The reaction C2H5O* + H2O → EtOH + OH* at a full inhibitor layer of ethanol (bound by EtOH → C2H5O* + ½ H2; 6.7 per nm²) on pristine W(110) (surface cell area 1.48 nm², p = 10 Pa) was studied in transition-state theory on r2SCAN+rVV10 (remark: this method missed its lab check on layers' densities and losses), where its log10(k_rev/s⁻¹) at 250 °C equals 13.0 and its lg of the reactive collision probability at the surface at 250 °C equals -0.1.
The reaction HfCp(NMe2)3 → C11H22HfN3* + H* (by C-H scission; HfCp(NMe2)3 = (cyclopentadienyl)tris(dimethylamido)hafnium) at a full inhibitor layer of methanesulfonic acid (bound by MeSO3H → CH3SO3* + ½ H2; 5.7 per nm²), less one molecule per cell, on bare Ru(0001) (1.57 nm² cell, gas at 10 Pa) was studied in transition-state theory on optB88-vdW//r2SCAN+rVV10 (remark: not checked against measurements; a product has no bond to the surface, and might desorb; the inhibitors move aside, over an unknown barrier; with estimated vibrations), where its log10(k_rev/s⁻¹) at 250 °C equals -0.9.
The reaction MoCl5 → MoCl5* (between the inhibitors) at a full inhibitor layer of aniline (bound by aniline → C6H6N* + ½ H2; 4.5 per nm²) on clean TiN(100) (surface cell area 1.78 nm², p = 10 Pa) was studied in transition-state theory on r2SCAN+rVV10 (remark: not checked against measurements; from a constrained structure, not a true saddle; the top may be a constrained point on the way into the layer; with estimated vibrations), where its log10(k_rev/s⁻¹) at 400 °C equals -0.2.
The reaction O-H* + SiH3Cl → O-SiH3* + HCl on amorphous Al2O3 with 7.2 OH per nm² (1.11 nm² cell, gas at 10 Pa) was studied in transition-state theory on rev-vdW-DF2//r2SCAN+rVV10 (remark: this method missed its lab check on sticking probabilities; a higher saddle may lie on the way; one patch of a glass that a learned potential made; other bonds change too; the saddle may be that of another motion; the slab has a lower form), where its log10(k_rev/s⁻¹) at 250 °C equals 5.9 and its lg of the reactive collision probability at the surface at 250 °C equals -4.0.